Computed values

Crystal  System  Functional  Remark  Result
Re-substituted ZnO (P63mc, Zn-site dopant fraction 2.78%, dopant concentration 1.2×10²¹ cm⁻³)  periodic array of neutral dopants, at the undoped r2SCAN lattice, site symmetry 1, no spin-orbit coupling  DFT (r2SCAN)  not checked against measurements; another form is close in energy, and other methods may prefer it  calculated lowest majority-spin in-gap impurity band centre, E − E_VBM 0.34 eV; calculated EIB,bottom − EV for the lowest majority-spin impurity band in the gap 0.32 eV; calculated upper edge of the lowest majority-spin in-gap impurity band above the VBM 0.36 eV; fractional occupation of the lowest-energy majority-spin impurity band in the gap 100 %; share on Re of the lowest majority-spin impurity band in the gap 64 %; share on Re's neighbours of the lowest majority-spin impurity band in the gap 18 %
Pmc2₁ MgZnO2 with an Mo-for-Mg substitution level of 3.12% (6.6×10²⁰ cm⁻³)  ordered alloy, periodic array of neutral dopants, at the undoped r2SCAN lattice, site symmetry 1, no spin-orbit coupling  LAK on r2SCAN geometries  not checked against measurements; another form is close in energy, and other methods may prefer it  calculated lowest majority-spin in-gap impurity band centre, E − E_VBM 1.54 eV; calculated EIB,bottom − EV for the lowest majority-spin impurity band in the gap 1.43 eV; calculated upper edge of the lowest majority-spin in-gap impurity band above the VBM 1.66 eV; fractional occupation of the lowest-energy majority-spin impurity band in the gap 100 %; share on Mo of the lowest majority-spin impurity band in the gap 75 %; share on Mo's neighbours of the lowest majority-spin impurity band in the gap 17 %